Zr3TiNb2N6 [P1], neutral Zr vacancy (site 3 of 3), 24-atom cell; r2SCAN; average displacement of first-nearest-neighbor atoms away from the defect site 0.081 Å; maximum displacement of a host atom from its unrelaxed position 0.124 Å
SnGe6Si [#160], neutral Ge vacancy (V_Ge) (site 6 of 6), 32-atom supercell; PBEsol; DOS near EF (about ±0.4 eV) 0.188 states/eV per atom
WMoSTe3 [#6], I replacing Te (I_Te) (site 3 of 6), 1 out of 12; rVV10; DOS near EF (about ±0.4 eV) 0.370 states/eV per atom
GeBiSbTe4 [#3], neutral interstitial Sb (Sb_i), relative to the pure elements, supercell of 28 atoms; r2SCAN; E_f 0.15 eV
TaWMoP3 [#146], Zr replacing Ta (Zr_Ta), 1 out of 4; HSE06; ΔE_sub -0.53 eV
Se3S5 [#1]; HSE03; calculated band gap 2.22 eV
Nb2WSi2 [#127], (101) slab, film 9.3 angstroms in thickness; PBEsol; surface energy σ 2.67 J/m^2
Mg2Ni3Si Laves phase, neutral Si antisite on the Ni site (Si_Ni), 24-atom supercell; LDA; DOS near EF (about ±0.4 eV) 0.438 states/eV per atom
Sc3InHf2N6 [Pm], neutral Hf vacancy (site 2 of 2), 24-atom cell, from the pure elements; PET-MAD-S 1.6 (machine-learned potential); E_f 3.24 eV
Bi2Sb2STe5 [#8], 2D sheet, 2-layer-thick film; rev-vdW-DF2; average electron effective mass 0.09 mₑ
ScGaAlN3 [Cmc21], neutral Sc interstitial, 24-atom cell, from the pure elements; MACE-MPA-0 (machine-learned potential); E_f 2.84 eV
Cd3Hg2Se2Te3 [#8]; M08-SO; calculated maximum bandgap in the neighbourhood of the Fermi energy 2.375 eV; calculated E_LUMO − E_HOMO 2.375 eV
Hf3CoGe2 [#62], (100) slab, film 15.8 angstroms in thickness; PET-OMat-S (machine-learned potential); surface energy σ 1.57 J/m^2
LaGaAl3 [I4mm], neutral Al vacancy (4-fold site), 45-atom cell; HSE06; DOS near EF (about ±0.4 eV) 0.399 states/eV per atom
CV2 [P-3m1], Ru substituting for V, 1 in 18; PET-OMat-S (machine-learned potential); ΔE_sub 1.07 eV
Ti2Pd3In [#164], Sc replacing Ti (Sc_Ti) (next to 3 In, 8 Pd and 3 Ti), 1 out of 12; GAM; ΔE_sub -0.79 eV